DFT results

VHfN2 (space group Pmmm), (001) plane strained biaxially by -1.5% | DFT (PBE) | volume 10.4 Å³ per atom
NaCuO (space group I4/mmm), -4.5% biaxial strain in the (100) plane, other dimensions held | DFT (PBE) | hole mass (harmonic mean over directions) 3.334 m_e | energy relative to the unstrained cell 23.83 meV/atom | mean in-plane stress, positive in tension -5.812 GPa
bcc Nb | DFT (PBE) | density of states within about 0.2 eV of the Fermi level 1.435 states/eV per atom | mean Fermi velocity 5.859 10⁵ m/s
CrMn3Ge4 (space group R3), -1.2% uniaxial strain along [0001] | DFT (PBE) | net magnetic moment 0.87 μB per atom